[PBEsol] LuAgO (P4/nmm): lowest optical phonon at the zone centre (negative if imaginary) = 41.10 cm⁻¹
[r²SCAN] GaHg3La4 (R-3m): theoretical band gap = 0.0 eV
[PBEsol] MoRuV2 (P4/mmm): elastic Debye temperature = 506.9 K
[PBEsol] BGe2LaRu2 (P4/mmm): resistivity times mean free path, ρλ (along c) = 11.84 10⁻¹⁶ Ω m², Poisson's ratio (Hill average) = 0.251, longitudinal speed of sound in a polycrystal = 5.851 km/s, transverse speed of sound in a polycrystal = 3.375 km/s, elastic Debye temperature = 442.6 K
[WC] HfMo3Nb2 (P4/mmm): density of states within about 0.2 eV of the Fermi level = 1.054 states/eV per atom
[r²SCAN+D3(BJ)] Ga3InSTe3 (P3m1), under 1 GPa: lowest optical phonon at the zone centre (negative if imaginary) = 21.29 cm⁻¹
[PBEsol] KLuO2 (P6_3/mmc): elastic constant C13 = 34.59 GPa, elastic constant C33 = 166.8 GPa, elastic constant C44 = 35.30 GPa, Poisson's ratio (Hill average) = 0.246, longitudinal speed of sound in a polycrystal = 4.963 km/s, transverse speed of sound in a polycrystal = 2.879 km/s
[HSE06] AlCuPt (Ama2): volume = 14 Å³/atom